Ti2ZnN [Cmcm] by DFT-r2SCAN -> G 111 GPa, E-modulus 272 GPa
Y-Zn compound Y₂Zn₁₇ [R3̄m, no. 166] by DFT-r2SCAN -> G 62.8 GPa, E-modulus 155 GPa
Mn2CoB2 [P4/mbm] by DFT-r2SCAN -> G 160 GPa, E-modulus 387 GPa
alpha-CaGe₂ by DFT-r2SCAN -> G 39 GPa, E-modulus 96 GPa
W-Fe compound W₆Fe₇ [R3̄m, no. 166] by DFT-r2SCAN -> G 111 GPa, E-modulus 286 GPa
yttrium palladium silicide (YPd₂Si₂) [I4/mmm, no. 139] by DFT-r2SCAN -> G 60 GPa, E-modulus 157 GPa
Au2HgGa2 [P63/mmc] by DFT-r2SCAN -> G 9 GPa, E-modulus 26 GPa
ordered Hf₀.₅Zr₁.₅C [R3̄m, no. 166] by DFT-r2SCAN -> G 75 GPa, E-modulus 191 GPa